Simulation summary

C14H16N2O6 (P-1), at 4 GPa
functional: r²SCAN+D3(BJ)
lowest optical phonon at the zone centre (negative if imaginary): 81.84 cm⁻¹

GeSc2S2Te2 (Imm2)
functional: PET-OMAD-S (machine-learned potential)
lowest optical phonon at the zone centre (negative if imaginary): -112.4 cm⁻¹

Cd2Hg3ZnS6 (P3m1)
functional: PET-OMat-S (machine-learned potential)
lowest optical phonon at the zone centre (negative if imaginary): 20.44 cm⁻¹

Ti3VNi4 (P4/mmm)
functional: MACE-MPA-0 (machine-learned potential)
lowest optical phonon at the zone centre (negative if imaginary): 77.20 cm⁻¹

V2Fe (I4/mmm)
functional: PET-OMat-S (machine-learned potential)
lowest optical phonon at the zone centre (negative if imaginary): 189.8 cm⁻¹

ZrCo3 (Pm-3m)
functional: SevenNet-l3i5 (machine-learned potential)
lowest optical phonon at the zone centre (negative if imaginary): 104.1 cm⁻¹

FeCo2Te4 (C2/m)
functional: PET-OMat-S (machine-learned potential)
lowest optical phonon at the zone centre (negative if imaginary): 77.92 cm⁻¹

PtAl4Si (P4/mmm)
functional: BEEF-vdW
lowest optical phonon at the zone centre (negative if imaginary): 133.9 cm⁻¹

Ba6MgAg (I4/mmm)
functional: DFT (PBEsol)
lowest optical phonon at the zone centre (negative if imaginary): 33.03 cm⁻¹

Ag9InSn2 (P-6m2)
functional: PET-OMat-S (machine-learned potential)
lowest optical phonon at the zone centre (negative if imaginary): 10.25 cm⁻¹

Hf4NiSb (P4/mcc)
functional: SevenNet-0 (machine-learned potential)
lowest optical phonon at the zone centre (negative if imaginary): 47.83 cm⁻¹

Au2SnSb (P-6m2)
functional: PET-OMat-S (machine-learned potential)
lowest optical phonon at the zone centre (negative if imaginary): 44.17 cm⁻¹